Calculated properties

Formula, Space group, Functional, CBM effective mass [m₀]
Pb5Zr3Ti2O15, "Cm, #8", r²SCAN, 2.30
W2MoTe2Se4, "P3m1, #156", r2SCAN+rVV10, 0.50
CsSr2PaS5, "Immm, #71", r2SCAN+rVV10, 4.80
Cd(HF2)2, "Fddd, #70", r²SCAN, 0.51
Fr3PdH5, P4/mbm, r²SCAN, 0.83
YAsSe4, "P-1, #2", r2SCAN+rVV10, 0.71
Rb2TlBi, "P21/m, #11", r2SCAN+rVV10, 0.19
AgCl4F, C2/c, r2SCAN+rVV10, 1.40